When an O atom (bonded to 2 In and 2 Zn; 3.53 Å from the defect) at an O vacancy holding one H (charge +1; as H on metal; the missing O was bonded to 1 In, 1 Ga and 1 Zn; nearest metals In at 2.1 Å, Zn at 2.4 Å, Ga at 3.3 Å, In at 3.5 Å and Zn at 3.7 Å) in a-InGaZnO4 at a low density of 5.24 g/cm³ is calculated with LAK on r2SCAN geometries (remark: such values missed their lab check; a learned potential made the glass; includes a lasting rearrangement of the glass), the quadrupole coupling C_Q of ¹⁷O is -1.60 MHz.